Q: What does DFT-r2SCAN give for Hf5Mn4In (P4/mmm, #123)?
A: The indium 5p occupation number per atom is 2.4 and the centre of gravity of the occupied In 5p states with respect to the Fermi energy is -3.15 eV.